Within DFT-LDA, the (001) surface of CoNiSi (Pnma) (14.0 Å film) is found to have a work function of 4.85 eV.

Within GGA-PBEsol, the (001) surface of Ag3Te2 (P-421m) (10.2 Å film) is found to have a work function of 5.01 eV.